{"formula": "ZrAgZn", "sg": "P63/mmc", "case": "(11-20) surface plane", "xc": "DFT (r2SCAN)", "work function [eV]": 4.51}
{"formula": "La2N", "sg": "R-3m", "case": "(0001) surface", "xc": "r²SCAN+rVV10", "work function [eV]": 3.49}
{"formula": "Y2Ir2Ga", "sg": "Immm", "case": "(103) surface plane", "xc": "DFT (r2SCAN)", "work function [eV]": 3.38}
{"formula": "Cr3Si-type Mo3Os", "case": "(211) surface plane", "xc": "r²SCAN+rVV10", "work function [eV]": 4.52}
{"formula": "L12 ScGa3", "sg": "Pm-3m", "case": "(110) surface plane", "xc": "DFT (r2SCAN)", "work function [eV]": 4.14}
{"formula": "Sc2PdCu", "sg": "P4/mmm", "case": "(102) surface plane", "xc": "DFT (r2SCAN)", "work function [eV]": 3.54}
{"formula": "HfZr5Si4", "sg": "P4/m", "case": "(210) surface plane", "xc": "DFT (r2SCAN)", "work function [eV]": 3.75}
{"formula": "Fe8Al", "sg": "I4/mmm", "case": "(001) surface plane", "xc": "DFT (r2SCAN)", "work function [eV]": 3.82}